First-principles data

r²SCAN predicts that Hf3ZrSi4 (Pm) has a L* value of 75, a colour parameter a* of 2, a colour coordinate b* of 6 and a CIELAB chroma of 6.
r²SCAN predicts that LaNi$_{2}$B$_{2}$ (C2/c, #15) has a L* value of 76, a colour parameter a* of -1, a colour coordinate b* of 2 and a CIELAB chroma of 3.